Computed values

According to r2SCAN, TiW2MoSi8 (Pmmm) has a ρ of 7.536 g/cc, an average nearest-neighbor distance of 2.614 Å, an a of 3.199 Å, a cell length b of 6.425 Å, a lattice parameter c of 7.894 Å and an average nearest-neighbor distance at the 10-coordinate Ti site of 2.627 Å.
According to r2SCAN, LiTi2Ir3 (P4/mmm) has a ρ of 13.47 g/cc, an average nearest-neighbor distance of 2.601 Å, an a of 3.082 Å, a lattice parameter c of 8.821 Å and an average nearest-neighbor distance at the 12-coordinate Li site of 2.711 Å.
According to r2SCAN, monoclinic Mg2Sr4Sb3As (Cm) has a ρ of 4.219 g/cc, an average nearest-neighbor distance of 2.970 Å, an a of 17.49 Å, a cell length b of 4.664 Å, a lattice parameter c of 8.101 Å and a conventional-cell β of 90.39 °.
According to r2SCAN, orthorhombic Si3Al5 (Cmmm) has a ρ of 3.020 g/cc, an average nearest-neighbor distance of 2.704 Å, an a of 7.544 Å, a cell length b of 8.104 Å, a lattice parameter c of 3.942 Å and an average nearest-neighbor distance at the 12-coordinate Si site of 2.775 Å.
At the r2SCAN level, rhombohedral InCu2N (R-3m) shows a ρ of 7.869 g/cc, an average nearest-neighbor distance of 2.253 Å, an a of 3.155 Å, a lattice parameter c of 18.80 Å and an average nearest-neighbor distance at the 3-coordinate Cu site of 2.059 Å.
According to PBEsol, monoclinic Zn4Mg2Sb3As (Cm) has a ρ of 5.697 g/cc, an average nearest-neighbor distance of 2.660 Å, an a of 15.92 Å, a cell length b of 4.204 Å, a lattice parameter c of 7.366 Å and a conventional-cell β of 117.4 °.
At the r2SCAN level, trigonal AlHf2Zr3C2 (P3m1) shows a ρ of 7.984 g/cc, an average nearest-neighbor distance of 2.491 Å, an a of 3.278 Å, a lattice parameter c of 15.23 Å and an average nearest-neighbor distance at the 3-coordinate Hf site of 2.279 Å.
According to PBEsol, rhombohedral BiMgLi (R-3m) has a ρ of 5.177 g/cc, an average nearest-neighbor distance of 2.904 Å, an a of 4.772 Å, a lattice parameter c of 23.45 Å and an average nearest-neighbor distance at the 10-coordinate Li site of 3.188 Å.